Calculated properties

tetragonal Zr2MnFeIr2Al2 (#115) by DFT (PBEsol) -> total magnetic moment per atom 0.11 Bohr magnetons per atom
tetragonal C4H12Cl2CoN20 (#104), external pressure of 16 GPa by r2SCAN meta-GGA -> total magnetic moment per atom 0.03 Bohr magnetons per atom
Co3Ni4 (I4/mmm), +2.4% uniaxial strain along [001] by r2SCAN meta-GGA -> total magnetic moment per atom 1.17 Bohr magnetons per atom
cubic FeCo2Ga (#225), external pressure of 6 GPa by WC -> total magnetic moment per atom 1.24 Bohr magnetons per atom [observed: FeCo2Ga (Fm-3m) at ambient pressure: saturation moment per atom 1.29 μB]
monoclinic C14H24N2NiO15P4 (#15), external pressure of 1 GPa by r2SCAN meta-GGA -> total magnetic moment per atom 0.03 Bohr magnetons per atom
monoclinic TiVPtTe6 (#8) by rev-vdW-DF2 -> total magnetic moment per atom 0.19 Bohr magnetons per atom
α-O, initial space group C2/m by BEEF-vdW -> total magnetic moment per atom 1.00 Bohr magnetons per atom
orthorhombic Tl2FeSe2 (#72) by HLE16 (remark: not the ground state) -> total magnetic moment per atom 0.80 Bohr magnetons per atom
tetragonal MnFe3Ni12 (#123), +1% axial strain in the [110] direction by HSE06 hybrid DFT -> total magnetic moment per atom 1.47 Bohr magnetons per atom
hexagonal TaWMo2Co12 (#187) by r2SCAN meta-GGA -> total magnetic moment per atom 0.36 Bohr magnetons per atom
tetragonal Cs3MnO4 (#121) by rSCAN -> total magnetic moment per atom 0.25 Bohr magnetons per atom
VPt2S2Se4 (P3m1), spins alternating (10-10) planes by r2SCAN+D3(BJ) -> total magnetic moment per atom 0.00 Bohr magnetons per atom
Ti2IrCo (R-3m) by vdW-DF -> total magnetic moment per atom 0.00 Bohr magnetons per atom
tetragonal MnFePd2Ni4 (#123), (001) biaxial strain, ε = +1% by DFT-LDA -> total magnetic moment per atom 1.20 Bohr magnetons per atom
HgRhF6 (R-3) by r2SCAN+rVV10 -> total magnetic moment per atom 0.12 Bohr magnetons per atom
LaFe2Si (P63/mmc) by HSE06 hybrid DFT (remark: doubtful: the cell isn't fully relaxed) -> total magnetic moment per atom 1.25 Bohr magnetons per atom
cubic FeCo2Pb (#225), in the FeCo2Ga lattice by BEEF-vdW -> total magnetic moment per atom 1.28 Bohr magnetons per atom
hexagonal NbCo2 (#194) by r2SCAN meta-GGA -> total magnetic moment per atom 1.28 Bohr magnetons per atom
LiCrTe2 (R-3m) by r2SCAN meta-GGA -> total magnetic moment per atom 0.75 Bohr magnetons per atom
tetragonal BaSrCaFeO6 (#119) by HSE06 hybrid DFT -> total magnetic moment per atom 0.40 Bohr magnetons per atom
rhombohedral CoPd (#166), external pressure of 9 GPa by PBEsol+SOC -> total magnetic moment per atom 1.06 Bohr magnetons per atom [observed: CoPd (Fm-3m) at ambient pressure: saturation moment per atom 1.16 μB (extrapolated to 0 K and infinite field, magnetic induction)]
perovskite TlMnF3, +2% axial strain in the [001] direction by AM05 -> total magnetic moment per atom 0.00 Bohr magnetons per atom
orthorhombic RbFe2F5 (#74) by r2SCAN meta-GGA -> total magnetic moment per atom 0.00 Bohr magnetons per atom
rhombohedral MoBiF6 (#148) by WC -> total magnetic moment per atom 0.38 Bohr magnetons per atom